First-principles data

Si(100)-(2×1), with one H on each dimer atom, surface Si atom (bonded to H and Si, and to 2 F of the adsorbate; 0.8 Å above the adsorbate-free surface's top heavy atom) beside reacted ClF3 (split into Cl (on Si) and 3 × F (on Si)), coverage 0.85 per nm² by HSE06 ΔSCF on r2SCAN+rVV10 geometries (remark: other products may be lower) → core-level Si 2p3/2 binding energy (from the vacuum level of the adsorbate-free surface, calibrated to one measured line) 106.44 eV, core-level Si 2p3/2 binding-energy shift (relative to the substrate's own line) 2.53 eV
a-In–Ga–Zn–O with cation ratio In:Ga:Zn = 10:1:1, O atom (bonded to 3 In and 1 Zn; 3.53 Å from the defect) at interstitial H (charge -1; as H on metal; nearest metals In at 1.9 Å, In at 2.2 Å, In at 2.6 Å, In at 3.2 Å and In at 3.3 Å) by HSE06 on r2SCAN geometries (remark: such values missed their lab check; a learned potential made the glass; usually not the lowest form at this charge) → quadrupole coupling C_Q of ¹⁷O -2.99 MHz
regular network O atom close to the interface of amorphous Al2O3 on amorphous In3GaZn2O8, 0.1 Å into the amorphous In3GaZn2O8 from interface 1, total charge +1, reaction: O-H → H on another O, sought towards the channel's middle by r2SCAN (remark: one path at one site in one model; not checked against measurements) → forward barrier 0.56 eV, reverse barrier 0.79 eV, reaction energy (final less initial state) -0.23 eV
WSi2 (tungsten disilicide) (I4/mmm), structure type C11b, tensile axis [001], superposed hydrostatic tension held at 2 GPa, other stresses relaxed, hydrostatic state taken as zero stress and strain by r2SCAN → volume change (at 1% tensile strain) 0.7 %, volume change (at 2.5% tensile strain) 1.7 %, volume change (at 5% tensile strain) 3.3 %, volume change (at 7.5% tensile strain) 5.0 %
initially bare amorphous HfO2, after adsorbing 15.1 HCl per nm², removal of one surface atom as HfCl4(g), 1.20 nm² cell by rev-vdW-DF2//r2SCAN+rVV10 (remark: not checked against measurements; a rebuilt layer, which a real surface needn't reach; an upper bound; one patch of a glass that a learned potential made) → removal energy (at the easiest site found, with any ligands taken from the surface) 1.33 eV
MoOI3 adsorbed on Si-terminated tetragonal MoSi2(112) by rev-vdW-DF2 (remark: some starts fell apart, so it may be short-lived) → Mo-O bond length within the adsorbate 2.38 Å
pristine Ir(111), O atom (in CHO; bonded to C, and to Ir of the surface) of reacted HCHO (split into CHO (on Ir) and H (on Ir)), adsorption density 0.98 nm⁻² by r2SCAN ΔSCF on r2SCAN+rVV10 geometries (remark: other products may be lower) → core-level O 1s binding energy (from the Fermi level, calibrated to one measured line) 530.98 eV
vacuum-separated ZrO2 (011) slab containing 12 cation planes and constructed from the antipolar orthorhombic structure (space group Pbca), Miller indices referred to a 10.1 × 5.3 × 5.1 Å cell, clean surface by r2SCAN+rVV10 (remark: not checked against measurements) → surface energy (mean of both faces) 1.95 J/m2, energy relative to the bulk monoclinic (P21/c) phase 395.3 meV per cation, energy of the crystal that it was cut from relative to the bulk monoclinic (P21/c) phase 21.0 meV per cation, magnitude of the difference between its faces' vacuum levels 0.01 eV
zinc blende Al0.67Sc0.33N with B on 2.08% of the cation sites, stress-free, one quasi-random Al31Sc16BN48 cell by LDA (remark: not checked against measurements) → energy relative to the wurtzite phase 106.9 meV per formula unit
3-layer stack of BN in Ab Ca Ab stacking, site letters run upward, cations lowercase and anions uppercase, doped between two symmetric gate electrodes, Fermi statistics at 300 K, nuclei fixed by rev-vdW-DF2 (remark: not checked against measurements; rough if the carriers fill a light pocket) → Fermi level minus the valence band maximum with 3×10¹³ holes per cm² 12 meV, Fermi level minus the valence band maximum with 1×10¹³ holes per cm² 48 meV, Fermi level minus the valence band maximum with 0.3×10¹³ holes per cm² 78 meV
gaseous 4-MeOC6H4NH2, name: 4-methoxyaniline by B2GP-PLYP-D3(BJ)//ωB97X-D3(BJ) (remark: not checked against measurements; spin-contaminated; the ion is at best metastable) → anion vertical detachment energy (the anion is in loosely held pieces) 2.58 eV
hexafluoroacetylacetone (enol) adsorbed on amorphous SiO2 with 4.1 OH per nm², non-dissociative adsorption, θ = 0.69 nm⁻² by r2SCAN+rVV10 (remark: one small patch, and a learned potential made the glass; the surface is metastable, as it has a lower form) → net Bader charge on the adsorbate 0.01 e, vacuum level shift on adsorption 0.10 eV
amorphous indium zinc oxide with an atomic In:Zn ratio of 5:1, O atom (bonded to 2 In and 2 Zn; 3.01 Å from the defect) at an O vacancy holding two H (charge 0; as two H on metals; the missing O was bonded to 4 In and 1 Zn; nearest metals Zn at 1.7 Å, In at 2.4 Å, In at 2.6 Å, In at 2.7 Å and In at 2.7 Å) by LAK on r2SCAN geometries (remark: such values missed their lab check; a learned potential made the glass) → quadrupole coupling C_Q of ¹⁷O -1.79 MHz
MgO (Fm-3m), slip by 1/2[1-10] on (111) by PBEsol on r2SCAN geometries (remark: not checked against measurements) → unstable stacking fault energy (relaxed only along the normal) 2326 mJ/m²
freestanding (110)-oriented film of rocksalt ZnO (Fm-3m, 16 cation layers thick), unpassivated by r2SCAN+rVV10 (remark: not checked against measurements) → mean bond length in cation layer 7 (counted from the surface, mean of both faces) 2.130 Å, mean bond length in cation layer 8 (counted from the surface, mean of both faces) 2.130 Å
dissociation of cyclo[CH(SiCl2)CHCHCHCH]* into cyclo[CH(SiCl)CHCHCHCH]* and Cl* on the Ni-terminated (100) slab of δ-Ni2Si (b < a < c) by harmonic transition-state theory on RPBE//rev-vdW-DF2 → log10 of the forward rate constant in s⁻¹ (200 °C) 9.5, log10 of the forward rate constant in s⁻¹ (300 °C) 10.1, log10 of the forward rate constant in s⁻¹ (400 °C) 10.5, log10 of the backward rate constant in s⁻¹ (300 °C, per site at unit coverages) 9.5
gas-phase dissociative ionization e⁻ + GaMe2(SH) → GaMe(SH)⁺ + CH3 + 2 e⁻ by ωB97M-V//ωB97X-D3(BJ) (remark: not checked against measurements) → thermochemical threshold energy at 0 K 9.78 eV
additional magnesium atom in an amorphous Si-rich SiN:H matrix with 13 atomic percent hydrogen, q = +1, EF = Eg/2 above the VBM, average of the lowest-energy sites of all cells by PBEsol on r2SCAN geometries (remark: not checked against measurements; the glass is a bond-switching model; charge or spin leaves the guest in some cells; the glass settled further in some cells; the guest binds to a flaw of the glass in some cells) → solution energy (against bulk Mg) 1.22 eV, solution energy (against a free Mg atom) -0.50 eV
(0001) surface of AlN with three quarters of the outermost aluminum atoms bonded to NH2 and the remainder to NH3, band of the less bonded N-H stretch of hydrogen-bonded NH2 bonded to Al (3 modes per cell), 1.0 nm² surface cell by r2SCAN+rVV10 (remark: not checked against measurements; the slab has an unscreened polarization field) → infrared intensity (per cell, field normal to the surface) 0.0 km/mol
C2H6 on the TiN(111) surface passivated by 1 ML of oxygen in the next nitrogen lattice sites, a third of it O-H groups and the rest bare O, non-dissociative adsorption, θ = 1.08 nm⁻² by vdW-DF2 (remark: not checked against measurements; an idealized termination) → adsorption energy (negative if bound) -0.27 eV
the L12 Al3Sc(111) / Si-terminated fluorite CoSi2(111) junction, listed from the bottom up, matched at 3:7 surface cells, strained by up to 0.3%, each crystal's close-packed rows turned from the last one's by 11° by LAK + Landauer transport (remark: the same calculation in r2SCAN missed its lab check on sharp joins of pure metals; an idealized interface) → specific resistance 2.04 fΩ m², mean electron reflection probability (incident from the lower Al3Sc) 48.4 %, mean electron reflection probability (incident from the upper CoSi2) 65.5 %, Landauer conductance per area 0.2797 ×10¹⁵ S/m²
amorphous In-Ga-Zn oxide (In:Ga:Zn = 1:3:6), O atom (bonded to 2 Ga and 1 Zn; 3.78 Å from the defect) at an O vacancy holding two H (charge +2; as one H on metal and a hydroxyl; the missing O was bonded to 1 Ga and 3 Zn; nearest metals Ga at 1.7 Å, Zn at 2.0 Å, Zn at 2.1 Å, Zn at 2.4 Å and Ga at 3.3 Å) by r2SCAN (remark: not checked against measurements; a learned potential made the glass; includes a lasting rearrangement of the glass; without the cell's charged background, about 0.2 eV higher per unit of positive charge; with the core hole its sign may differ) → initial-state O 1s binding-energy shift (relative to its element's mean in the defect-free film) -0.22 eV, initial-state O 1s binding-energy shift (relative to the same atom without the defect) 0.06 eV
amorphous In-Ga-Zn oxide (In:Ga:Zn = 1:1:4), O atom (bonded to 4 Zn; 3.55 Å from the defect) at an O vacancy holding one H (charge -1; as H on metal; the missing O was bonded to 1 Ga and 2 Zn; nearest metals Zn at 1.6 Å, Zn at 1.7 Å, Zn at 2.1 Å, Zn at 2.2 Å and Zn at 3.3 Å) by r2SCAN (remark: such values missed their lab check; a learned potential made the glass; it may ionize in a larger cell; metals trap two of the electrons, and in HSE06 such forms are almost never as stable as charge +1; includes a lasting rearrangement of the glass) → quadrupole coupling C_Q of ¹⁷O 2.58 MHz, field-gradient asymmetry η 0.89
N,N'-diisopropyl-N'',N''-dimethylguanidine adsorbed on bare Cu(111), non-dissociative adsorption, θ = 0.67 nm⁻² by rev-vdW-DF2 → shortest bond from adsorbate N to surface Cu 2.02 Å
gas-phase reaction SiH3(NSi2H6) + H2O → SiH3(OH) + disilazane, NSi2H6: disilylamido by CCSD(T)//PBE0-D3(BJ) (remark: not checked against measurements; the barrier from the reactants' complex may be much higher) → activation enthalpy at 298 K (one step, from separated reactants) 114.1 kJ/mol
third intermediate in the aqueous cleavage of the Si-N bond of Si(NH2)3-N(SiH3)2 (a cluster model of silicon nitride) by water (helped by NH4⁺), 3 further explicit waters, etchant at 1 mol/L, associative path; at this point: adduct by ωB97M-V/SMD//B3LYP-D4 → Si-N Wiberg bond order (bond to the leaving group) 0.61, intrinsic atomic orbital charge on the central Si 1.70 e, intrinsic atomic orbital charge on the leaving N -1.32 e
amorphous WO3 with an OH density of 4.1 nm⁻², as a model of native W oxide, bis(ethylcyclopentadienyl)ruthenium adsorbed on a full inhibitor layer of butylphosphonic acid (bound by BuPO3H2 + OH* → PC4H10O3* + H2O; 1.4 per nm²), less one molecule per cell,, surface cell area 1.46 nm² by transition-state theory on HSE06-D3(BJ)//r2SCAN+rVV10 (remark: not checked against measurements; one patch of a glass that a learned potential made; with estimated vibrations) → Arrhenius activation energy of molecular desorption (250 °C) 1.38 eV, log10 of the rate constant of molecular desorption in s⁻¹ (150 °C) 1.8, log10 of the rate constant of molecular desorption in s⁻¹ (250 °C) 5.0, log10 of the rate constant of molecular desorption in s⁻¹ (350 °C) 7.1
lithium–gold neutral-atom pair in isolation, lowest electronic state found, relative to the separated-atom limit by scalar-relativistic PBE0 (remark: not checked against measurements) → interaction energy (0.9 Å apart) 51.06 eV, interaction energy (1 Å apart) 32.17 eV, interaction energy (1.1 Å apart) 20.18 eV, interaction energy (1.2 Å apart) 12.47 eV, interaction energy (1.3 Å apart) 7.417 eV, interaction energy (1.4 Å apart) 4.041 eV
Lu-substituted wurtzite GaN (16.7% cation-site substitution), uniform switching path through layered-hexagonal, (0001) film, ε_biax = +2%, one quasirandom Ga40Lu8N48 cell by PBEsol (remark: not checked against measurements) → switching barrier 338.2 meV per formula unit, energy of the reversed state relative to the start, with the dopants left in place 0.5 meV per formula unit, spontaneous polarization (half the charge switched along c) 114.3 μC/cm²
zb-Al0.67Sc0.33N:Ge with Ge on 6.25% of cation sites and compensating cation vacancies on 2.08%, no applied stress, one SQS realization with cell contents Al28Sc16Ge3N48 by LDA (remark: not checked against measurements) → energy relative to the wurtzite phase 101.8 meV per formula unit
amorphous indium zinc oxide with an atomic In:Zn ratio of 1:2, In atom (bonded to 5 O; 3.98 Å from the defect) at an O vacancy holding one H (charge -1; as H on metal; the missing O was bonded to 1 In and 3 Zn; nearest metals In at 1.9 Å, Zn at 1.9 Å, Zn at 2.3 Å, Zn at 2.4 Å and Zn at 3.6 Å) by HSE06 on r2SCAN geometries (remark: such values missed their lab check, which had only other elements; a learned potential made the glass; it may ionize in a larger cell; metals trap two of the electrons, and in HSE06 such forms are almost never as stable as charge +1) → quadrupole coupling C_Q of ¹¹⁵In -191 MHz
reaction Ru(EtCp)2(g) + 1/3 Si3H8(g) → RuSi(s) + 2 cyclo[C(CHCH3)CHCHCHCH](g) + 7/3 H2(g) by optB88-vdW//rev-vdW-DF2 (remark: this method missed its lab check, putting depositions too far uphill) → electronic reaction energy 1.10 eV, reaction free energy with each gas at 1 bar (200 °C) -1.32 eV, reaction free energy with each gas at 1 bar (300 °C) -1.75 eV, reaction free energy with each gas at 1 bar (400 °C) -2.18 eV